Calculated properties

| compound | space group | case | method | remark | result |
|---|---|---|---|---|---|
| amorphous Ga-Zn-O with Ga:Zn = 1:2 | - | H on metal at an O vacancy holding two H (charge 0) | r²SCAN | such values missed their lab check, which had only other elements; a learned potential made the glass; some sites include a lasting rearrangement of the glass | average absolute value of C_Q(²H) across 4 sites 0.063 MHz; smallest ²H NMR quadrupolar coupling magnitude C_Q in a set of 4 sites 0.042 MHz; largest ²H NMR quadrupolar coupling magnitude C_Q in a set of 4 sites 0.100 MHz; 1σ dispersion in the magnitude of C_Q (e²qQ/h) for ²H over 4 sites 0.025 MHz |
| monoclinic HfO2 | P21/c | Ag migration by the interstitial mechanism, path: the lowest for long-range travel within one plane, charge +2 | HSE | not checked against measurements | migration barrier 2.88 eV |
| GaN (wurtzite), B content 12.5% of cation sites | - | cell and ions relaxed to zero stress, one Ga42B6N48 SQS cell, single ferroelectric domain | r2SCAN+rVV10 | not checked against measurements; functionals disagree widely | e33 0.28 C/m² |
| dissociation step *CHCHCHCCHCH → *CHCHCCH + *C2H2 on the (10-11) facet of Ru | - | - | rev-vdW-DF2 | not checked against measurements | reaction energy with each species adsorbed separately -0.24 eV |
| initially bare AlN(10-10), after adsorbing 8.6 H per nm² | - | 0.93 nm² cell | r2SCAN+rVV10 | from a provisional projection | back-bond strength as mean ICOHP before modification, Al–N bonds that stay intact at surface Al bonding to 1 added H -6.41 eV; average Al-N back-bond ICOHP after surface modification (unbroken bonds, surface Al with 1 added H) -5.18 eV |
| gas-phase reaction SeHCl → Se + HCl | - | - | CCSD(T)//PBE0-D3(BJ) | not checked against measurements | 298 K reaction enthalpy 123.3 kJ/mol |
| amorphous Si3N4 with areal densities of 4.3 × 10¹⁴ NH2/cm² and 4.3 × 10¹⁴ NH/cm² | - | N atom (in C6H18HfN3; bonded to 2 C and Hf; N-C 1.45 Å, N-Hf 2.02 Å) of the adsorbed product of the step N-H* + Hf(NMe2)4 → N-Hf(NMe2)3* + HNMe2, at a coverage of 0.86/nm² | r2SCAN+rVV10 | one small patch, and a learned potential made the glass; the surface is metastable, as it has a lower form; the product may have lower forms | height above the topmost non-hydrogen atom of the adsorbate-free surface 0.9 angstrom |
| amorphous SiO2 on amorphous InGaZnO4 | - | Si atom (bonded to 4 O at 1.60 to 1.67 Å; 4.3 Å from the defect's centre; 1.1 Å into the amorphous SiO2 from the interface) at an O vacancy with added N (charge +3; spin moment 2 μB; 0.2 Å into the amorphous InGaZnO4 from the interface) in a stack | HSE06 ΔSCF | atoms' shifts narrowly missed their lab check; one small model of the interface; the mean of any spin-split line; includes a wider rearrangement of the stack; atoms move off their sites; the frozen core made Si's shifts 12% too large in test molecules | Si 2p BE shift (reference: mean peak position inside the amorphous SiO2, defect absent) 0.90 eV |
| low-density amorphous structure of InGaZnO4 at 5.53 grams per cubic centimetre | - | In atom (bonded to 6 O at 2.08 to 2.47 Å), non-defective cell, melt-quench realization 1 | HSE06 on r2SCAN geometries | such values missed their lab check, which had only other elements; a learned potential made the glass | ¹¹⁵In NQCC (C_Q) 190 MHz |
| rutile TiO2 with 1 Ti replaced by Si in a supercell of 8 formula units | - | (001)-oriented single-domain C2/m film, biaxial misfit strain um = 0%, parent rutile axes ordered a ≤ b, 0 K, fixed-strain boundary conditions | r2SCAN+rVV10 with PBEsol's Born charges and ε∞ | this method missed its lab check; undoped rutile TiO2 comes out much too soft | ⟨εs⟩ 96.2; total (electronic + ionic) out-of-plane dielectric constant 118; εa(0) 85.1; static permittivity in the b direction 85.1; static permittivity εc 118 |
| the reaction Ir(C2H4)(CO)3* → Ir(CO)3* + C2H4* on Ir(111) | - | - | harmonic transition-state theory on r2SCAN+rVV10//rev-vdW-DF2 | the same calculation in rev-vdW-DF2 missed its lab check on barriers; a ligand is bound by another atom than usual; an earlier saddle may be higher | log₁₀ of the forward rate constant kf (s⁻¹) at 200 °C 3.7; log₁₀ of the forward rate constant kf (s⁻¹) at 300 °C 5.5; log₁₀ of the forward rate constant kf (s⁻¹) at 400 °C 6.8 |
| Zr at the Σ17(410)[001] STGB in fcc Cu | - | substitutional at the most open Cu site, one solute per 0.79 nm² | r²SCAN | this method missed its lab check | impurity segregation energy with respect to the substitutional position in bulk Cu (negative = attractive) -1.80 eV |
| CH2CCH* dissociation to CHCCH* + H* on Si-terminated IrSi(011) (cell axes ordered b < a < c) | - | - | RPBE//rev-vdW-DF2 | - | energy barrier for the surface reaction from the adsorbed initial state 1.13 eV |
| unpassivated IrO2(110) surface | - | etch step CH3Cl(g) → CH3 (on 1 Ir) + Cl (on 1 Ir) (CH3Cl breaking its C-Cl bond), cell area 1.20 nm² | r2SCAN+rVV10 | not checked against measurements | adsorption energy of the reactant in the initial state, negative when bound -1.61 eV; energy of reaction, separated reactants to product -2.54 eV |
| Si(001) 2×1 surface without co-adsorbates | - | reaction SnH2* → SnH* + H* (decomposition of an adsorbed fragment; the group's H moves to a surface Si atom that is two bonds from its site) bridging the two atoms of one dimer (Si and Si), surface supercell of 2.36 nm² | r2SCAN+rVV10 | the path was followed in a higher electronic state | d(H-Si) of the new bond, product 1.49 angstrom |
| a vacancy of In beside a vacancy of Se in free-standing monolayer InSe | - | - | r2SCAN+rVV10+SOC | such values missed their lab check | transition level ε(2+/+) measured from the VBM -0.81 eV; transition level ε(2+/+) measured down from the CBM 2.85 eV; ε(+2/+1) − E_vac -7.05 eV; transition level ε(+/0) measured from the VBM 0.77 eV; donor ionization energy (+/0) 1.27 eV; ε(+1/0) − E_vac -5.47 eV |
| hcp Co | P63/mmc | Re at a substitutional site | RPBE | this method missed its lab check | minimum principal component of the elastic dipole tensor (positive = expansive) 2.1 eV; intermediate eigenvalue of the elastic dipole tensor (positive for lattice expansion) 4.0 eV; largest eigenvalue of the defect force-dipole tensor (positive when the defect expands the lattice) 4.0 eV |
| HfReSi | P-62m | r²SCAN geometry | r2SCAN+SOC | - | ρ₀λ product along a (constant mean free path approximation) 68.0 ×10⁻¹⁶ Ω m²; resistivity–mean free path product for transport along c, constant-λ approximation 19.0 ×10⁻¹⁶ Ω m²; constant-mean-free-path ρλ (harmonic mean over the three principal axes) 36.5 ×10⁻¹⁶ Ω m² |
| the reaction ScCl3* + AlCl2* → AlCl3* + ScCl2* on Al/Sc-terminated Al3Sc(111) | - | - | optB88-vdW//rev-vdW-DF2 | the same calculation in rev-vdW-DF2 missed its lab check; the barrier may be too low, as DFT didn't follow the whole path; the top lies below the separated reactants or products | activation energy relative to the separately adsorbed reactants 0.60 eV |
| gas-phase insertion reaction of SiCl2 with MoF6 giving Mo(SiCl2F)F5 | - | - | CCSD(T)//ωB97X-D3(BJ) | the same calculation in ωB97M-V missed its lab check on transition metals' reaction enthalpies; a species has a lower, rearranged form | ΔHr(T = 298 K) -197.1 kJ/mol |
| interstitial O in amorphous In-Ga oxide (In:Ga = 1:5) | - | at a site where it rests at charge 0 as a peroxide ion, with O bonded to Ga at 1.88 Å, In at 2.13 Å, and O bonded to Ga at 1.96 Å, Ga at 1.98 Å | DD-PBE0 | a learned potential made the glass; not checked against measurements, and a related check on crystals missed; one site in one model | transition level ε(0/2-) measured down from the CBM 1.79 eV; transition level ε(0/2-) measured from the VBM 2.59 eV |
| clean Si0.5Ge0.5(001)-(2×1) strained to Si (−2.0%) | - | reaction SiH2Cl2(g) → SiHCl2* + H* (dissociative adsorption; SiHCl2 goes to the Si atom and H to the Ge atom) at the two atoms of one dimer (bare Si and bare Ge), surface supercell of 2.36 nm² | rev-vdW-DF2//r2SCAN+rVV10 | not checked against measurements; one random arrangement of the alloy | ΔE_ads before reaction (negative if bound) -0.45 eV; product energy referenced to the separated reactants -1.74 eV |
| ZnTe | F-43m | As on Zn's site, with the pure elements as reservoirs | r2SCAN+rVV10 with HSE06 band edges | not checked against measurements | formation energy (EF = Eg/2) 2.79 eV; most stable charge state with the Fermi level at midgap 1 e |
| coincidence interface of tetragonal MoSi2(110) with Ti-terminated TiN(111) | - | 4:9 coincidence cell, rotation angle 0.1°, TiN strained by 0.9% and 0.6% | r2SCAN+rVV10 | the same calculation in r2SCAN missed its lab check; an idealized interface | thermodynamic work of adhesion 4.85 J m-2 |